We ran r2SCAN meta-GGA on Ba$_2$Pd$_4$AgGe$_3$ in P$\bar{4}$m2 and found that its volume is 21.4 Å3/atom.

We ran r2SCAN meta-GGA on Ti$_6$ON in P$\bar{3}$1c and found that its resistivity–mean free path product along the worst axis is 45.9 ×10⁻¹⁶ Ω m².

When Cu$_5$Au$_6$Al in P2/m is calculated with r2SCAN meta-GGA, the volume is 14.7 Å3/atom.

We ran r2SCAN+rVV10 shifted to the HSE06 gap on C$_{11}$H$_{16}$N$_4$O$_5$ in P2$_1$ and found that its direct-transition absorption onset at α = 1 × 10⁴ cm⁻¹ is 5.41 eV, its calculated absorption onset energy minus bandgap is 0.21 eV, its direct-transition absorption onset at α = 10 × 10⁴ cm⁻¹ is 5.63 eV, its 589 nm absorption coefficient due to k-conserving transitions is 0.00 per μm and its maximum theoretical PV efficiency for a 0.5-micrometer-thick absorber (direct absorption only) is 0.0 %.

We ran r2SCAN+rVV10 on AuSbCl$_6$ in P$\bar{1}$ and found that its effective mass of electrons at an angle of 2° to [110] is 0.38 m₀, its effective mass of electrons at an angle of 6° to [1$\bar{1}$0] is 2.0 m₀ and its electron effective mass m$_e$* at 2° from the (001) normal is 10 m₀.

When Sb-121 Moessbauer spectrometry of Pd$_9$Bi$_2$Sb in P4/mmm is calculated with r2SCAN meta-GGA, the Sb IS vs. InSb is 0.75 mm/s, the eQV_zz(Sb) is 0.35 mm/s, the Sb-site V$_{zz}$ is -0.80 ×10²¹ V/m² and the antimony electric field gradient (EFG) asymmetry parameter is 0.00.

We ran r2SCAN+rVV10 on K$_3$TaBr$_8$ in P6$_3$mc and found that its closest Ta–Br contact distance is 2.48 angstrom and its closest K–Br contact distance is 3.10 angstrom.

When V$_2$WRu$_3$ in P4/mmm is calculated with r2SCAN meta-GGA, the absorption cross section per unit volume of a small sphere in water from 400 to 700 nm is 7.0 μm²/μm³ and the absorption cross section per unit volume of a small sphere in water from 700 to 1350 nm is 2.9 μm²/μm³.

When ZrAg2 in P6/mmm is calculated with r2SCAN meta-GGA, the g(E$_F$) is 0.66 per eV per atom.

When Sc2Pt2Ga3Al in Cm is calculated with r2SCAN meta-GGA, the mean Bader basin volume V$_{Bader}$ of Sc is 11.4 Å³, the mean Bader basin volume V$_{Bader}$ of Pt is 26.9 Å³, the mean Bader basin volume V$_{Bader}$ of Ga is 16.8 Å³ and the mean Bader basin volume V$_{Bader}$ of Al is 8.7 Å³.

When KNa$_3$(SeO$_3$)$_2$ in P$\bar{3}$ is calculated with r2SCAN meta-GGA, the density of states effective mass for electrons is 2.0 m₀, the effective density of states at the conduction band edge at 300 K is 7.2e+19 per cm³, the energy separation to the next conduction band is 0.68 eV, the hole effective mass m$_h$* is 5.3 m₀, the valence-band density-of-states effective mass is 4.8 m₀ and the effective valence band density of states (300 K) is 2.7e+20 per cm³.

We ran r2SCAN meta-GGA on V$_2$Rh$_3$Pt$_3$ in Pmmm and found that its free-carrier plasma frequency is 4.88 eV, its Fermi velocity v$_F$ (rms) is 3.66 ×10⁵ m/s, its interconnect figure of merit ρλ is 8.23 ×10⁻¹⁶ Ω m², its minimum plasma frequency is 4.76 eV, its plasma frequency along the direction where it is highest is 5.02 eV and its ρλ along the most favorable axis is 7.74 ×10⁻¹⁶ Ω m².

We ran r2SCAN meta-GGA on Y$_2$Pd$_2$Bi in P4/mbm and found that its minimum Pd–Pd interatomic distance is 2.75 angstrom, its closest Y–Pd contact distance is 2.93 angstrom and its closest Pd–Bi contact distance is 3.10 angstrom.

We ran r2SCAN meta-GGA on Y$_4$Cu$_3$Ag in Pmmm and found that its calculated band-gap energy is 0.00 eV.

When RuCuZn$_6$ in Cmmm is calculated with r2SCAN meta-GGA, the Ru-site V$_{zz}$ is -3.25 ×10²¹ V/m², the ruthenium electric field gradient (EFG) asymmetry parameter is 0.17, the magnitude of C$_Q$(Ru) is 36.2 MHz, the highest-frequency Ru NQR line is 10.8 MHz, the Cu-site V$_{zz}$ is 2.82 ×10²¹ V/m² and the copper electric field gradient (EFG) asymmetry parameter is 0.34.

We ran r2SCAN meta-GGA on Gd6Co2Ga in Immm (remark: metallic, and in good metals electrons carry most of the heat) and found that its K/G is 2.05, its longitudinal wave speed c$_L$ is 3.16 km/s, its transverse wave speed c$_T$ is 1.72 km/s, its average sound velocity is 1.92 km/s, its θ$_D$ is 194 K and its minimum lattice thermal conductivity is 0.43 W/(m K).

When Mn$_7$Al$_{12}$ in P$\bar{1}$ is calculated with r2SCAN meta-GGA, the magnetic moment per atom is 0.00 Bohr magnetons per atom.

When C4H6Mn2O6 in P21/c is calculated with r2SCAN+U+rVV10, the O 2p electron count per atom (filled states) is 4.9 and the centroid of the occupied O 2p PDOS (E$_{VBM}$ = 0) is -4.49 eV.

When Ti$_{10}$CuSb$_5$ in I422 is calculated with r2SCAN meta-GGA, the Sb 5p electron count per atom (filled states) is 3.8 and the antimony 5p band centre (filled states only, Fermi level at zero) is -3.94 eV.

When half-Heusler ScRhTe is calculated with r2SCAN meta-GGA, the energy spacing of the two uppermost valence bands is 0.00 eV.

We ran r2SCAN meta-GGA on ScMgCu4Sn2 in P4/mmm and found that its free-carrier plasma frequency is 4.70 eV, its Fermi velocity v$_F$ (rms) is 7.26 ×10⁵ m/s, its interconnect figure of merit ρλ is 17.1 ×10⁻¹⁶ Ω m², its minimum plasma frequency is 4.65 eV, its plasma frequency along the direction where it is highest is 4.81 eV and its ρλ along the most favorable axis is 15.2 ×10⁻¹⁶ Ω m².

When Co$_4$Pt in I4/m is calculated with r2SCAN meta-GGA, the abs(m$_{spin}$) on Co (SOC) is 2.03 Bohr magnetons, the abs(m$_{spin}$) on Pt (SOC) is 0.39 Bohr magnetons and the net spin moment μ$_S$ from a spin-orbit calculation is 8.00 μB per formula unit.

We ran r2SCAN+rVV10 on C$_{10}$H$_{14}$Cl$_2$N$_4$OZn in P$\bar{1}$ and found that its m$_h$* at 4° from [011] is 7.6 m₀.

We ran r2SCAN meta-GGA on La$_6$Mg$_{23}$C in Fm$\bar{3}$m and found that its interband part of Im ε(ω) at a photon energy of 3 eV is 9.6 and its interband part of Im ε(ω) at a photon energy of 5 eV is 2.7.